compound; system; theory; remark; relative energy with respect to the ferroelectric Pca2_1 film [meV per formula unit]
Hf0.5Zr0.5O2:Mg (Pca2₁, 3.12% cation-site substitution, 1.56% of O sites vacant for charge balance); lattice-matched to the polar phase's (001) plane under -1% biaxial strain, own minimum-energy orientation, cation disorder from a single Zr16Hf15MgO63 SQS; DFT (LDA); not checked against measurements; 0.0